First-principles data

At the HSE06 level, a near-interfacial V_O center in the SiO₂ (amorphous)/β-Ga₂O₃(2̄01) stack (6.1 Å into the β-Ga2O3 from interface 1, at a site bonded to 4 Ga) (remark: one site in one model; shallow levels aren't counted) shows a thermodynamically stable charge state with Fermi level at the valence band edge of β-Ga₂O₃ of 2 e and a favoured charge state q at EF = E_CBM of β-Ga₂O₃ of 0.00 e.